formula	symmetry	system	measured	method	remark	result
TaHf4N4	I4/m	(001) facet, 4.5-Å-thick slab	-	hybrid DFT (HSE06)	doubtful: it includes the strain energy of another functional's geometry	surface formation energy 1.80 J m⁻²
V2Te	P4/nmm	-	-	vdW-DF2	-	DOS near E_F (about ±0.4 eV) 0.958 states/eV per atom
scheelite VEuO4	-	-	-	PET-OMat-S (machine-learned potential)	-	cell volume per atom 13.1 Å3/atom
Ni2TiTe3	P2_1/m	-	-	DFT (LDA)	doubtful: it includes the strain energy of another functional's geometry	formation energy per atom -0.39 eV atom⁻¹
Ag2SrSiSSe3	P1	-	-	r2SCAN+D3(BJ)	-	computed largest gap near E_F 0.673 eV; computed highest occupied to lowest unoccupied eigenvalue gap 0.673 eV
ZnAg2GeS4	Pmn2_1	-	ZnAg2GeS4 (tetragonal, I-42m): band gap 2.5 eV	HSE03	-	computed smallest valence-to-conduction band gap at the same k-point 1.696 eV; hole effective mass (harmonic mean over directions) 0.598 m_e
VSrO3	P2_1/m	-	-	r2SCAN+D3(BJ)-ATM	-	max. atomic spin moment m_s 0.807 μ_B
Zr6TeSe5	P-62m	-	-	HISS+SOC	-	computed E_g 0.00 eV
TiZrPb2O6	Cm	neutral missing Pb atom (V_Pb) (5-fold site), 40 atoms per supercell	-	DD-RSH-CAM+SOC	-	computed highest occupied to lowest unoccupied eigenvalue gap 2.340 eV
BiAu	-	(10-10)-oriented film, ca. 12 Å thick	-	hybrid DFT (HSE06)	-	computed E_g 0.00 eV
Sn2In2Ag3	C2/m	(110) facet, 9.0-Å-thick slab	-	DFT-PBEsol	-	E_vac − E_F 4.32 eV
AgC4N3	Ima2	N-site B (B_N) (site 2 of 2), 5.56% B-doped	-	GAM	-	computed largest gap near E_F 2.311 eV; computed highest occupied to lowest unoccupied eigenvalue gap 1.038 eV